DFT (PBEsol) run on VFeRhPt in No. 47, under 3 GPa pressure (remark: doubtful) finished: longest V bond length in the first coordination shell = 2.658 Å, relative change in volume ΔV/V_0 = -1.218 %